Calculated properties

[PBEsol on HSE06 geometries] wurtzite GaN (P63mc), P on N's site next to interstitial Be, charge +1, spin 1/2, about Cs symmetry, nucleus: Be with 2 N at 1.73 Å, 1 P at 2.09 Å and 5 Ga at 2.23 to 2.42 Å, part of the defect and with the most spin (remark: this charge is never the stable one): isotropic ⁹Be hyperfine coupling a = -49.4 MHz, axial ⁹Be hyperfine coupling b (A∥ = a + 2b) = -2.99 MHz, quadrupole coupling eQVzz/h of ⁹Be = 0.46 MHz, net spin on the atom (in its Voronoi cell) = 0.232 electrons
[r2SCAN] amorphous 10:1:1 indium-gallium-zinc oxide, O atom (bonded to 3 In and 1 Zn; 3.07 Å from the defect) at an O vacancy with one H 2.5 Å away (charge -1; as H on metal; the missing O was bonded to 3 In and 1 Ga; the metals nearest to the vacant site are Ga at 1.6 Å, In at 2.1 Å, In at 2.2 Å, In at 2.4 Å and In at 3.6 Å) (remark: not checked against measurements; a learned potential made the glass; the structure isn't a minimum in HSE06; metals trap two of the electrons, and in HSE06 such forms are almost never as stable as charge +1; without the cell's charged background, about 0.2 eV higher per unit of positive charge; with the core hole its sign may differ): initial-state O 1s binding-energy shift (relative to its element's mean in the defect-free film) = 0.18 eV, initial-state O 1s binding-energy shift (relative to the same atom without the defect) = -0.09 eV
[r2SCAN] 4H-SiC, C-on-Si antisite neighboring a Si-on-C antisite, 4H polytype, charge +1, Cs symmetry, local vibrational mode: the highest of 5 (remark: may lie within the host's longitudinal optical band): share of the mode's kinetic energy (on the defect's C) = 0.66, share of the mode's kinetic energy (on the defect's Si) = 0.08, share of the mode's kinetic energy (on a C 1.65 Å from the defect's C) = 0.07, share of the mode's kinetic energy (on a C 1.66 Å from the defect's C) = 0.07, share of the mode's kinetic energy (on a C 1.67 Å from the defect's C) = 0.06, angle of the motion from the c axis (for the defect's C) = 66 degrees
[r²SCAN+rVV10] layered hexagonal Zn0.67Mg0.33O with Ga donors on 8.33% of the cation sublattice and compensating metal-site vacancies on 4.17% of it, flat layers imposed, relaxed lattice parameters and positions (zero stress), one Zn26Mg16Ga4O48 SQS, no configurational averaging: effective coordination number of O = 4.4, mean bond length of O = 2.013 Å
[PBE0-D3(BJ)//ωB97X-D3(BJ)] gas-phase ligand-exchange reaction TaH2(CH3)Cl2 + AlH3 → TaH3Cl2 + AlH2(CH3) (remark: not checked against measurements): reaction enthalpy at 298 K = -4.5 kJ/mol
[PBE0-D3(BJ)/SMD//B3LYP-D4] wet-etch step in which aqueous H3PO4 breaks the In-O bond of In(OH)2(H2O)-OGa(OH)2(H2O) (cluster model of an IGZO- or ITO-type oxide of In, Ga, Zn or Sn), microsolvated by 3 additional H2O, etchant at 1 M, associative route (new group binds the metal first), not the lowest identified (remark: this method missed its lab check; the metal has fewer neighbors than in many solids, so may react far more easily than its film; the metal may hold too few waters; ωB97M-V's barriers on metals are below measured ones; forms with a further bridge, which can be much lower, were left out): Gibbs energy barrier at 25 °C (largest rise from the reactants or any minimum reached first) = 44.6 kJ/mol
[r²SCAN+rVV10] (2×1) Si(001) with H termination everywhere else, band of the rock of GeH3 bonded to Si (mixed with the motion of the slab's own bonds; 2 modes per cell) at the reacting site after the step Ge2H6(g) → GeH3* + GeH3* (at the two atoms of one dimer (bare Si and bare Sn)), 2.4 nm² supercell (remark: the product may have lower forms): harmonic wavenumber of the band's lowest mode = 468 cm-1, harmonic wavenumber of the band's highest mode = 474 cm-1
[r2SCAN] TaN (tantalum nitride) (P-6m2, hexagonal), Cl interstitial, energetically most favorable site, Cl from gaseous Cl2 dislodges N and takes its place, 6 Ta and 4 N around Cl, host N moved off regular sites (remark: not checked against measurements; the small cell strains the interstitial, raising its energy): solution energy (without zero-point energy) = 9.14 eV, solution energy (with zero-point energy) = 9.20 eV
[r2SCAN] ZrSiO4 (I41/amd, tetragonal), O vacancy neighboring the H interstitial, charge -3, atom: Si with 3 O at 1.74 to 1.77 Å and 1 H at 1.76 Å, 1.3 Å from the defect: Bader charge of Si (ground state) = 1.78 e, change in the Bader charge of Si (from the perfect crystal) = -1.41 e
[HSE06] rhombohedral TiBaO3, Ca at the Ba position (remark: a further charge may be stable): lowest stable charge = 0.00 e
[HSE06] As-for-Ga substitution near the interface of Al2O3 with As-terminated In0.5Ga0.5As(001), 5.4 Å into In0.5Ga0.5As from interface 2, lower As-terminated (001) In0.5Ga0.5As against Al2O3, site bonded to 4 As (remark: one site in one model; this method missed its lab check): isotropic As-75 hyperfine coupling of the atom with the most spin (charge state -1) = 19.1 MHz
[PBEsol on HSE06 geometries] sapphire (Al2O3), Mg at the Al position neighboring N at the O position, charge +1, spin 1/2, about C1 symmetry, nucleus: Mg with 5 O at 1.85 to 2.22 Å and 1 N at 2.15 Å, part of the defect, 2.15 Å from the atom with the most spin (remark: the isotropic part lacks core polarization): isotropic ²⁵Mg hyperfine coupling a = 1.49 MHz, axial ²⁵Mg hyperfine coupling b (A∥ = a + 2b) = -0.39 MHz
[ωB97M-V/SMD//B3LYP-D4] Sn-O bond cleavage of the Sn(CH3)(OH)2-OSn(OH)2CH3 cluster for a tin-oxo resist, by H2PO4⁻ anion in aqueous solution, microsolvated by 3 extra waters, 1 mol/L etchant, metal binds the entering ligand first (remark: this method missed its lab check; no saddle was found, so a constrained structure stands in for it; includes the metal's uptake of water; the metal may hold too few waters; forms with a further bridge, which can be much lower, were left out): Gibbs energy of the third transition state relative to the separated reactants (Sn-O forms and Sn-O breaks, 25 °C) = -20.8 kJ/mol
[HSE06] monoclinic HfO2 (P21/c, monoclinic), Sn at the Hf position neighboring Sn at the Hf position, charge +1, spin 1/2, about C1 symmetry, nucleus: O with 2 Sn at 2.05 to 2.10 Å and 1 Hf at 2.10 Å, 2.7 Å from the atom with the most spin: principal ¹⁷O hyperfine value (smallest in size) = 2.33 MHz, principal ¹⁷O hyperfine value (middle in size) = 2.75 MHz, principal ¹⁷O hyperfine value (largest in size) = -20.6 MHz, core-polarization part of the isotropic ¹⁷O hyperfine coupling = 6.25 MHz
[LAK on r²SCAN geometries] amorphous 3:1:2 indium-gallium-zinc oxide, In atom (bonded to 5 O; to 6 O without the defect; 2.10 Å from the defect) at an O vacancy with one H 3.3 Å away (charge -1; as H on metal; the missing O was bonded to 3 In and 1 Zn; the metals nearest to the vacant site are In at 1.7 Å, In at 2.1 Å, In at 2.5 Å, In at 2.7 Å and Zn at 3.7 Å) (remark: such values missed their lab check, which had only other elements; a learned potential made the glass; it may ionize in a larger cell; metals trap two of the electrons, and in HSE06 such forms are almost never as stable as charge +1; the sign means little, as η is near 1): quadrupole coupling C_Q of ¹¹⁵In = 195 MHz
[HSE06-D3(BJ)//r²SCAN+rVV10] β-Si3N4(0001) slab capped with 6.0 NH2/nm² and 6.0 NH/nm², etch step (*N)SiF3 + HCl(g) + NH3(g) → *NH + NH3(g) + SiClF3(g) (HCl breaking the last Si-N back bond, with NH3 as the proton's relay; once the site has reacted with 2 HF), 1.50 nm² supercell (remark: not checked against measurements; a proton is already shared or passed in the adsorbed state): co-adsorption energy of both molecules before reaction (negative if bound) = -1.79 eV